Computed values

r2SCAN predicts that orthorhombic Mg2PdO4 (Imma, No. 74) has an energy separation ΔE to the next valence band of 0.40 eV.

r2SCAN+rVV10 gives Au(NO2)(NO3)4 (P21/c) an energy separation ΔE to the next valence band of 0.00 eV.

r2SCAN gives monoclinic Ba8PtSi2O14 (C2/m, No. 12) an energy separation ΔE to the next valence band of 0.02 eV.

r2SCAN+rVV10 gives monoclinic C3H4N6O2 (P21/c, No. 14) an energy separation ΔE to the next valence band of 0.00 eV.

r2SCAN gives trigonal K3Mg2ZnF9 (P-3m1, No. 164) an energy separation ΔE to the next valence band of 0.00 eV.

r2SCAN gives rhombohedral scandium oxide (R-3c, No. 167) an energy separation ΔE to the next valence band of 0.00 eV.

r2SCAN predicts that orthorhombic Sn2OClF (Cmme, No. 67) has an energy separation ΔE to the next valence band of 0.39 eV.

r2SCAN gives trigonal LiAgPdF6 (P-31c, No. 163) an energy separation ΔE to the next valence band of 0.00 eV.

r2SCAN+rVV10 predicts that orthorhombic SrLaAgS3 (Pnma, No. 62) has an energy separation ΔE to the next valence band of 0.00 eV.

r2SCAN+rVV10 predicts that monoclinic Rb2H2Te (C2/c, No. 15) has an energy separation ΔE to the next valence band of 0.00 eV.

r2SCAN+rVV10 predicts that monoclinic TlAuCl3 (C2/m, No. 12) has an energy separation ΔE to the next valence band of 0.35 eV.

r2SCAN gives monoclinic FrF5 (C2/c, No. 15) an energy separation ΔE to the next valence band of 0.00 eV.

r2SCAN+rVV10 predicts that triclinic C24H26N6O4 (P-1, No. 2) has an energy separation ΔE to the next valence band of 0.60 eV.

r2SCAN predicts that monoclinic BaLaReN4 (P21/m, No. 11) has an energy separation ΔE to the next valence band of 0.00 eV.

r2SCAN+rVV10 gives orthorhombic Na2BeTe2 (Ibam, No. 72) an energy separation ΔE to the next valence band of 0.00 eV.

r2SCAN predicts that monoclinic SrCrThN4 (P21/m, No. 11) has an energy separation ΔE to the next valence band of 0.00 eV.